DFT results

Within r2SCAN, HfO5Sc2 (Cmcm) is found to have a static dielectric constant of 13.
Mg3In28CrN32 (P3m1) was studied in r2SCAN, where its static dielectric constant equals 14.